Simulation summary

At the PBE+D3(BJ) level, a 2D form of antimony trisulfide (C2/m) (2-layer stack) shows an electron affinity of 4.81 eV.
According to DFT-PBEsol, the (110) surface of BeZnO2 (I-42d) (film 4.5 angstroms in thickness) has an electron affinity of 3.52 eV.
At the DFT-PBEsol level, the (010) surface of Sc3In2GaN6 (C2/m) (film 9.6 angstroms in thickness) shows an electron affinity of 3.47 eV.
According to SCAN, the (100) surface of ordered Ge0.5Si0.5O2 (Cmmm) (film 12.1 angstroms in thickness) has an electron affinity of 4.94 eV.